DFT results

PBEsol run on 2×1-reconstructed (100) face of silicon with each row consisting of identically oriented OH–Si–Si–H dimers, band of the symmetric C-H stretch of CH3 bonded to N (3 modes per cell) at the reacting site after the step O-H* + Hf(NEtMe)4 → O-Hf(NEtMe)3* + HNEtMe, 1.2 nm² cell (remark: not checked against measurements; the product may have lower forms; rough, from few k-points) finished: integrated IR absorption intensity per cell, summed over both in-plane polarisations = 350 km/mol
PBEsol run on amorphous SiO2 with 4.1 OH/nm², band of the Si-O stretch of OH bonded to Si (mixed with the motion of the slab's own bonds; the higher in wavenumber of 2 such; one mode per cell) at the reacting site before the step O-H* + Si2Cl6 → O-Si(SiCl3)Cl2* + HCl (SiCl3 = trichlorosilyl), 1.5 nm² cell (remark: not checked against measurements; one small patch, and a learned potential made the glass) finished: surface-normal component of the infrared intensity per cell = 52 km/mol